First-principles data

Ta₂MoCo in P4/mmm; r2SCAN; states at the Fermi level per eV per atom of its element (Ta 5d) 0.54; states at the Fermi level per eV per atom of its element (Mo 4d) 0.43; states at the Fermi level per eV per atom of its element (Co 3d) 0.25
HgInBr in P4/nmm; r2SCAN+rVV10; states at the Fermi level 0.11 per eV per atom
TiCrGaC in P6̄m2; r2SCAN; net moment 0.4 μB per atom
Sr₂NiSn₆ in P3̄m1; r2SCAN; absorption of a small sphere in water (400 to 700 nm) 14 μm²/μm³; absorption of a small sphere in water (700 to 1350 nm) 4.1 μm²/μm³